Simulation summary

Within DD-PBE0 on HSE06 geometries, a C dopant on an O site in cassiterite (tin dioxide) (charge +3, spin 1/2, about C1 symmetry, nucleus: Sn with 5 O at 2.00 to 2.04 Å, 2.81 Å from the atom with the most spin) (remark: this charge is never the stable one; a lower, rearranged state exists; the isotropic part lacks core polarization) is found to have an a_iso(¹¹⁹Sn) of -336 MHz and an axial component b of the tin-119 hyperfine tensor (A∥ = A_iso + 2b) of -36.7 MHz.